Simulation summary

Calculations on the S_Te defect (next to 2 Bi and 1 Sb) in Sc2BiSbSe4Te2 (#1) (sublattice concentration 1/6) with optB88-vdW (remark: doubtful: it includes the strain energy of another functional's geometry) yield a substitution energy of -0.48 eV. With GGA-PBEsol, we obtain for the N_C defect (site 1 of 2) in HfMoC (#157) (sublattice concentration 1/9) a substitution energy of -1.65 eV. Calculations on the Zr_Ta defect in HfTa2C3 (#12) (sublattice concentration 1/10) with PET-MAD-S 1.6 (machine-learned potential) yield a substitution energy of -0.73 eV. Calculations on the Al_Si defect (site 6 of 8) in SnSi2 (#156) (sublattice concentration 1/32) with GGA-PBE (remark: doubtful: it includes the strain energy of another functional's geometry) yield a substitution energy of 0.04 eV.